When unstrained HfO2 (phase not stated) is measured, the smallest direct gap is 5.9 eV. When polar orthorhombic HfO2 (space group Pca2_1) (-1.5% biaxial strain in the (001) plane) is calculated with DFT (LDA), the calculated direct gap E_g,dir is 4.410 eV. Experiment gives ZrO2 (tetragonal, P42/nmc) a smallest direct gap of 5.87 eV (film, nanostructure, 5 nm layers in Al2O3 nanolaminate, Al2O3 absorption subtracted, optical transmission and reflection). When t-ZrO2 (+3.6% biaxial strain in the (001) plane) is calculated with HSE06@PBE, the calculated direct gap E_g,dir is 5.439 eV. When rhombohedral Sb2STe2 (space group R3m) (+2.25% biaxial strain in the (0001) plane) is calculated with PBE+D3(BJ), the calculated direct gap E_g,dir is 0.281 eV. When trigonal ordered Si0.5Ge0.25Sn0.25 (space group P3m1) (-1.5% biaxial strain in the (0001) plane) is calculated with hybrid DFT (HSE06), the calculated direct gap E_g,dir is 0.307 eV. When GeSb2SeTe3 (space group Cm) is calculated with rev-vdW-DF2, the calculated direct gap E_g,dir is 0.206 eV. In experiments on SrTiO3 (Pm-3m), the smallest direct gap is 3.75 eV (cubic perovskite). We ran DFT (PBE) on cubic SrTiO3 (space group Pm-3m) (started as Pmmm) and found that its calculated direct gap E_g,dir is 2.156 eV. We ran hybrid DFT (HSE06) on monoclinic ScYAl2N4 (space group Pm) and found that its calculated direct gap E_g,dir is 3.820 eV. When monoclinic ordered Al0.625In0.125Ga0.25Sb0.25As0.75 (space group Pm) (+2% uniaxial strain along [010], other dimensions held) is calculated with HSEsol, the calculated direct gap E_g,dir is 1.331 eV. We ran SCAN on cubic Ag3NO4 (space group P-43n) (remark: doubtful: the gap is so narrow that the bands may be crossed or inverted) and found that its calculated direct gap E_g,dir is 0.283 eV. We ran HSE06@PBE on tetragonal Ba2ZrPbO6 (space group P4/mmm) (-1% biaxial strain in the (110) plane) and found that its calculated direct gap E_g,dir is 3.213 eV. We ran DFT (LDA) on ZnSO4 (space group Pnma) (-2% biaxial strain in the (100) plane) and found that its calculated direct gap E_g,dir is 3.760 eV. When trigonal ordered Hg0.25Cd0.75S0.5Se0.5 (space group P3m1) is calculated with HSE06@PBE, the calculated direct gap E_g,dir is 1.125 eV.